Computed values

Task: estimate the r²SCAN+U result for Ni2Ga2O5 (space group P2).
Answer: total magnetic moment per atom 0.0 μB/atom

Task: estimate the r²SCAN+U result for MgMnGe<sub>2</sub>O<sub>6</sub> (space group P-3m1) (remark: the magnetic order is undecided).
Answer: total magnetic moment per atom 0.0 μB/atom